Simulation summary

(0001) face of ruthenium with 25% of its hcp hollows filled by oxygen in a 2×2 superstructure, C atom (bonded to 2 H and 2 C) of intact adsorbed Si(nPr)(OMe)3, at a coverage of 0.57/nm² by PBEsol ΔSCF on r2SCAN+rVV10 geometries (remark: not checked against measurements) => core-level C 1s binding-energy shift (relative to C bonded to 2 H and 2 C in gaseous Si(nPr)(OMe)3, after adding the adsorbate-free surface's work function) -0.76 eV
clean β-Si3N4(0001) surface, C atom (bonded to 3 H and C; C-C 1.53 Å; one of 3 alike) of intact adsorbed W(NtBu)2(NMe2)2, at a coverage of 0.67/nm² by PBEsol ΔSCF on r2SCAN+rVV10 geometries (remark: not checked against measurements; the surface is metastable, as it has a lower form; partly dissociated, with a bond stretched by over 18%) => core-level C 1s binding-energy shift (relative to C bonded to 3 H and C in gaseous W(NtBu)2(NMe2)2) 0.17 eV
surface-hydroxylated m-HfO2(-111) (2.3 OH_t and 2.3 OH_br per nm²), C atom (bonded to O and Co; C-O 1.14 Å, C-Co 1.78 Å) of intact adsorbed Co(CO)3(NO), at a coverage of 0.76/nm² by r2SCAN ΔSCF on r2SCAN+rVV10 geometries (remark: not checked against measurements; a bond of the surface opens; less sure, as electrons probably drifted into a level that the hole pulls down) => C 1s CLS vs. gaseous Co(CO)3(NO) (C site bonded to O and Co) -1.88 eV, C 1s CLS final-state component relative to gas-phase Co(CO)3(NO) C bound to O and Co -1.32 eV
nitrided SiO2/4H-SiC (polar faces), C atom (bonded to 4 Si at 1.88 to 1.98 Å; 2.3 Å from the defect's centre; 1.2 Å into the 4H-SiC from the interface at the Si face (0001) of 4H-SiC) at interstitial H (charge -1; 2.5 Å into the 4H-SiC from the interface at the Si face (0001) of 4H-SiC) in a stack by HSE06 ΔSCF (remark: atoms' shifts narrowly missed their lab check; one small model of the interface) => C 1s BE shift (reference: mean peak position inside defect-free 4H-SiC) -0.36 eV
bare a-Al2O3 surface, C atom (in C2H3O2; bonded to 2 O and C) of reacted acetic acid (split into C2H3O2 (on Al) and H (on O)), at a coverage of 0.90/nm² by PBEsol ΔSCF on r2SCAN+rVV10 geometries (remark: not checked against measurements; one small patch, and a learned potential made the glass; other products may be lower; less sure, as electrons probably drifted into a level that the hole pulls down) => C 1s binding energy shift relative to C bonded to 2 O and C in gas-phase AcOH -0.77 eV
α-cristobalite SiO2 (101) with silanol number α_OH = 4.9 nm⁻² (single silanols), C atom (in C12H16HfN; bonded to 3 H and C; one of 2 alike) of the adsorbed product of the step O-Hf(MeCp)2(OMe)* + NH3 → O-Hf(MeCp)2(NH2)* + MeOH (earlier: Hf(MeCp)2Me(OMe) binds at O-H and loses Me as CH4), at a coverage of 0.61/nm² by r2SCAN ΔSCF on r2SCAN+rVV10 geometries (remark: not checked against measurements; the product may have lower forms) => core-level C 1s binding-energy shift (relative to C bonded to 3 H and C in gaseous Hf(MeCp)2Me(OMe)) 0.30 eV